DFT results

rev-vdW-DF2//r2SCAN+rVV10 gives the reaction Hf(OtBu)4 → C16H35HfO4* + H* (by C-H scission; Hf(OtBu)4 = tetrakis(tert-butoxo)hafnium) at a full inhibitor layer of (dimethylamino)trimethylsilane (bound by SiMe3(NMe2) → SiC5H14N* + ½ H2; 1.9 per nm²), less one molecule per cell, on clean Ru(0001) surface (1.57 nm² supercell) (remark: not checked against measurements; the inhibitors move aside, over an unknown barrier) a reaction energy from the separated reactants to the adsorbed products of -1.03 eV.
RPBE//rev-vdW-DF2 gives the reaction MoHCp2* → MoH(Cp)* + (Cp)* on Mo(321) (remark: this method puts whole depositions too far uphill) a reaction energy at infinite separation of the adsorbed species of -0.89 eV.
HSE06-D3(BJ)//r2SCAN+rVV10 predicts that the reaction [C4H12NSi]* + Ru(tmm)(CO)3 → [C4H12NSi]Ru(tmm)(CO)2* + CO (Ru(tmm)(CO)3 = tricarbonyl(trimethylenemethane)ruthenium) at a full inhibitor layer of bis(dimethylamino)dimethylsilane (bound by SiMe2(NMe2)2 + H* → SiC4H12N* + C2H7N; 0.7 per nm²) on methylated amorphous SiO$_2$ with 2.8 Si-CH$_3$/nm² and 1.4 OH/nm² (model of SiOCH) (1.45 nm² supercell) (remark: not checked against measurements; one patch of a glass that a learned potential made; the slab may have a lower form) has a reaction energy from the separated reactants to the adsorbed products of 0.55 eV and a net reaction energy with reactants and products at infinite separation of 0.76 eV.